Simulation summary

| Crystal | Space group | Method | Largest lasting moment of a d shell in the paramagnet [μB] | Largest instantaneous moment of a d shell [μB] | Mass enhancement of the quasiparticles |
|---|---|---|---|---|---|
| IrRuYSi2 | I-4m2 | PBEsol+DMFT | 0.054 | 1.410 | 1.036 |
| TaFePtPd | I-4m2 | PBEsol+DMFT | 1.920 | 2.367 | 3.622 |